DFT results

methylated amorphous SiO2 (a model of SiOCH), with 2.8 Si-CH3 and 1.4 OH per nm², carrying the product of O-H* + Mo(C6H6)2 → O-Mo(C6H6)(C6H6·H)*, reaction Mo(C6H6)(C6H6·H)* + H2 → Mo(C6H6·H)(H2)* + C6H6 (with the co-reactant's H-H bond parted), 1.45 nm² cell by rev-vdW-DF2//r2SCAN+rVV10 (remark: not checked against measurements; a lower path may exist; one patch of a glass that a learned potential made; the slab may have a lower form) => barrier height measured from the adsorbed state 0.80 eV, TS energy relative to separated reactants 0.73 eV
amorphous HfO2 surface with an OH density of 6.7 nm⁻², reaction O-H* + Hf(OiPr)4 → O-Hf(OiPr)3* + iPrOH (Hf(OiPr)4 = tetraisopropoxohafnium) at a full inhibitor layer of bis(dimethylamino)dimethylsilane (bound by SiMe2(NMe2)2 + H* → SiC4H12N* + C2H7N; 1.7 per nm²), less one molecule per cell,, A = 1.19 nm² per cell by HSE06-D3(BJ)//r2SCAN+rVV10 (remark: not checked against measurements; crowded by its periodic images; one patch of a glass that a learned potential made) => barrier height measured from the adsorbed state 0.33 eV
bare (110) face of tungsten, reaction C3H7O* → C3H6 + OH* at a full inhibitor layer of isopropanol (bound by iPrOH → C3H7O* + ½ H2; 4.0 per nm²), A = 1.48 nm² per cell by r2SCAN+rVV10 (remark: this method missed its lab check on layers' densities and losses) => activation barrier 0.96 eV, largest step barrier relative to a minimum on the path 1.10 eV, energy change of reaction, with the products still adsorbed 0.32 eV, energy of reaction to the separated products 0.76 eV, energy required to desorb the gaseous product 0.45 eV
amorphous MoO3 with 4.1 OH per nm² (a model of molybdenum's native oxide), carrying the product of Mo(MeCp)(CO)2(NO) → Mo(MeCp)(CO)(NO)* + CO, reaction Mo(MeCp)(CO)(NO)* + H2 → MoH(CO)(NO)* + MeCpH, A = 1.46 nm² per cell by HSE06-D3(BJ)//r2SCAN+rVV10 (remark: not checked against measurements; a higher saddle may lie on the way; a lower path may exist; a spin crossing wasn't calculated; its electronic state is in doubt; one patch of a glass that a learned potential made; the precursor's own reaction is doubtful) => barrier height measured from the adsorbed state 1.62 eV, TS energy relative to separated reactants 1.50 eV
Si(100)-(2×1), with one H on each dimer atom, carrying the product of Mo(MeCp)(CO)2(NO) → Mo(MeCp)(CO)(NO)* + CO, reaction MoH(MeCp)(CO)(NO)* + H2 → MoH2(CO)(NO)* + MeCpH, A = 1.18 nm² per cell by HSE06-D3(BJ)//r2SCAN+rVV10 (remark: not checked against measurements; a lower path may exist) => barrier height measured from the adsorbed state 1.59 eV, TS energy relative to separated reactants 1.51 eV
clean TiN(100) surface, reaction RuCpEt(CO)2 → Ru(C5H5)Et(CO)* + CO* (RuCpEt(CO)2 = dicarbonyl(cyclopentadienyl)(ethyl)ruthenium) at a full inhibitor layer of acetylacetone (enol) (bound by Hacac → C5H7O2* + ½ H2; 3.4 per nm²), less one molecule per cell,, A = 1.78 nm² per cell by rev-vdW-DF2//r2SCAN+rVV10 (remark: not checked against measurements; an unconfirmed saddle; its electronic state is in doubt) => barrier height measured from the adsorbed state 2.15 eV
amorphous Ta2O5 with 4.7 OH per nm², carrying the product of O-H* + Mo(NtBu)2(NMe2)2 → O-Mo(NtBu)2(NMe2)* + HNMe2, reaction Mo(NtBu)2(NMe2)* + H2 → MoH(NtBu)2* + HNMe2, 1.27 nm² cell by ωB97M-V//r2SCAN+rVV10 (remark: not checked against measurements; one patch of a glass that a learned potential made; the reference surface relaxed to a lower form; the slab has a lower form) => barrier height measured from the adsorbed state 1.24 eV, TS energy relative to separated reactants 1.16 eV, reaction energy from the separated reactants to the adsorbed products -0.68 eV, ΔE_rxn (separated reactants → separated products) 0.67 eV, energy required to desorb the gaseous product 1.34 eV
bare (110) face of copper, reaction C4H9S* → C4H8 + SH* at a full inhibitor layer of butanethiol (bound by BuSH → C4H9S* + ½ H2; 5.6 per nm²), A = 1.08 nm² per cell by optB88-vdW//r2SCAN+rVV10 (remark: r2SCAN+rVV10 missed its lab check on layers' densities and losses; other bonds change too) => activation barrier 1.68 eV
amorphous WO3 with 4.1 OH per nm² (a model of tungsten's native oxide), carrying the product of O-H* + Ru(cymene)(chd) → O-Ru(chd)(cymene·H)*, reaction Ru(chd)(cymene·H)* + H2 → RuH(chd)* + cymene·H2 (with further changes of bonds), A = 1.46 nm² per cell by optB88-vdW//r2SCAN+rVV10 (remark: not checked against measurements; a lower path may exist; one patch of a glass that a learned potential made) => barrier height measured from the adsorbed state 1.07 eV, TS energy relative to separated reactants 0.97 eV
H-capped germanium (100)-(2×1) surface, one H on each atom of the dimers, reaction Ge-H* + aniline → Ge-NHPh* + H2, A = 1.28 nm² per cell by ωB97M-V//r2SCAN+rVV10 (remark: r2SCAN+rVV10 missed its lab check on barriers; a lower path may exist) => barrier height measured from the adsorbed state 2.35 eV, TS energy relative to separated reactants 1.88 eV
theta-TaN(0001), NH-terminated, with NH filling all sites of the next N layer, reaction N-H* + MoO2Cl2 → N-MoOCl2(OH)*, A = 0.89 nm² per cell by RPBE//r2SCAN+rVV10 (remark: r2SCAN+rVV10 missed its lab check on barriers; crowded by its periodic images; its electronic state is in doubt; the adsorbed molecule is an ion) => barrier height measured from the adsorbed state 1.26 eV
rutile SnO2(110) terminated by 4.7 terminal and 4.7 bridging OH groups per nm², reaction O-H* + MoO2Cl2 → O-MoO2Cl* + HCl, A = 1.29 nm² per cell by rev-vdW-DF2//r2SCAN+rVV10 (remark: r2SCAN+rVV10 missed its lab check on barriers; sensitive to the slab's thickness) => barrier height measured from the adsorbed state 0.71 eV, TS energy relative to separated reactants 0.03 eV
bare Co(0001), reaction C6H9* + H2O → hexyne + OH* at a full inhibitor layer of 3-hexyne (bound by hexyne → C6H9* + ½ H2; 3.4 per nm²), 1.47 nm² cell by r2SCAN+rVV10 (remark: this method missed its lab check on layers' densities and losses; a higher saddle may lie on the way) => barrier height measured from the adsorbed state 0.83 eV, TS energy relative to separated reactants 0.59 eV
hydroxylated m-ZrO2(-111) slab carrying 4.5 bridging OH per nm², reaction Ru(cymene)(chd) → Ru(cymene)* + chd (Ru(cymene)(chd) = (1,3-cyclohexadiene)(p-cymene)ruthenium), A = 1.33 nm² per cell by HSE06-D3(BJ)//r2SCAN+rVV10 (remark: r2SCAN+rVV10 missed its lab check on barriers; a higher saddle may lie on the way; a lower path may exist; an approximate top, which may be no true saddle; crowded by its periodic images; other bonds change too) => barrier height measured from the adsorbed state 2.42 eV, TS energy relative to separated reactants 0.94 eV
bare (111) face of platinum, reaction C6H9* + H2 → hexyne + H* at a full inhibitor layer of 3-hexyne (bound by hexyne → C6H9* + ½ H2; 3.0 per nm²), A = 1.67 nm² per cell by rev-vdW-DF2//r2SCAN+rVV10 (remark: r2SCAN+rVV10 missed its lab check on layers' densities and losses) => barrier height measured from the adsorbed state 0.68 eV, TS energy relative to separated reactants 0.61 eV, largest step barrier relative to a minimum on the path 0.77 eV, reaction energy from the separated reactants to the adsorbed products -0.72 eV, ΔE_rxn (separated reactants → separated products) 1.30 eV, energy required to desorb the gaseous product 2.02 eV
bare Ru(0001), reaction C7H15F3NSi* → CH2* + C6H13F3NSi* at a full inhibitor layer of (dimethylamino)dimethyl(3,3,3-trifluoropropyl)silane (bound by SiMe2(C2H4CF3)(NMe2) → SiC7H15NF3* + ½ H2; 1.9 per nm²), 1.57 nm² cell by rev-vdW-DF2//r2SCAN+rVV10 (remark: r2SCAN+rVV10 missed its lab check on layers' densities and losses) => activation barrier 0.18 eV
clean CoSi2(111) whose top three atomic planes are Si, Co and Si, in that order, reaction aniline → NHPh* + H* (by N-H scission), A = 1.10 nm² per cell by optB88-vdW//r2SCAN+rVV10 (remark: r2SCAN+rVV10 missed its lab check on barriers) => barrier height measured from the adsorbed state 0.96 eV, TS energy relative to separated reactants -0.11 eV
(0001) surface of β-Si3N4 bearing 6.0 Si-H bonds and 6.0 NH groups per square nanometer, reaction N-H* + RuCp2 → N-Ru(C5H5)* + CpH (RuCp2 = bis(cyclopentadienyl)ruthenium), A = 1.50 nm² per cell by optB88-vdW//r2SCAN+rVV10 (remark: r2SCAN+rVV10 missed its lab check on barriers) => barrier height measured from the adsorbed state 2.96 eV, TS energy relative to separated reactants 2.23 eV
disordered RuO2 adlayer on Ru(0001) with surface OH coverage of 3.8 per nm² (model of native RuOx on Ru), reaction HfCpCl3 → Hf(C5H5)Cl2* + Cl* (HfCpCl3 = trichloro(cyclopentadienyl)hafnium), A = 1.57 nm² per cell by RPBE//r2SCAN+rVV10 (remark: r2SCAN+rVV10 missed its lab check on barriers; a structure isn't fully relaxed; an unconfirmed saddle; includes a change of the surface's moments; its electronic state is in doubt; one patch of a glass that a learned potential made) => barrier height measured from the adsorbed state 0.33 eV